First-principles data

According to r2SCAN, ScZr2Ru3 in P4/mmm has an electron occupation of the 3d subshell per scandium atom of 1.8, an occupied Sc 3d band center relative to the Fermi level of -1.96 eV, an electron occupation of the 4d subshell per zirconium atom of 2.9, an occupied Zr 4d band center relative to the Fermi level of -2.59 eV, an electron occupation of the 4d subshell per ruthenium atom of 7.4 and an occupied Ru 4d band center relative to the Fermi level of -2.21 eV.
According to r2SCAN, TiRhIrIn in I-4m2 has an electron occupation of the 5s subshell per indium atom of 1.1, an occupied In 5s band center relative to the Fermi level of -7.01 eV, an electron occupation of the 5p subshell per indium atom of 2.4 and an occupied In 5p band center relative to the Fermi level of -3.92 eV.
According to r²SCAN+U, NaPb2PuBr8 in #2 has an electron occupation of the 4p subshell per bromine atom of 5.4 and a VBM-referenced center of mass of the occupied Br 4p partial DOS of -1.83 eV.
According to r²SCAN+rVV10, SrSnBr4 in #12 has an electron occupation of the 5s subshell per tin atom of 2.0, a VBM-referenced center of mass of the occupied Sn 5s partial DOS of -4.94 eV, an electron occupation of the 5p subshell per tin atom of 1.4, an electron occupation of the 4p subshell per bromine atom of 5.5 and a VBM-referenced center of mass of the occupied Br 4p partial DOS of -2.24 eV.
According to r²SCAN+rVV10, C2H6O6Zn in #14 has an electron occupation of the 2p subshell per oxygen atom of 4.9 and a VBM-referenced center of mass of the occupied O 2p partial DOS of -3.55 eV.
At the r²SCAN+rVV10 level, Ba3ScSb3 in #14 shows an electron occupation of the 5p subshell per antimony atom of 4.7 and a VBM-referenced center of mass of the occupied Sb 5p partial DOS of -0.95 eV.
At the r²SCAN+rVV10 level, C32H28N4NiO8 in #2 shows an electron occupation of the 2p subshell per carbon atom of 2.7, a VBM-referenced center of mass of the occupied C 2p partial DOS of -5.60 eV, an electron occupation of the 2p subshell per oxygen atom of 4.8 and a VBM-referenced center of mass of the occupied O 2p partial DOS of -4.11 eV.
According to r2SCAN, Y2MgCu3Ga4 in #115 has an electron occupation of the 4p subshell per gallium atom of 2.7 and an occupied Ga 4p band center relative to the Fermi level of -2.60 eV.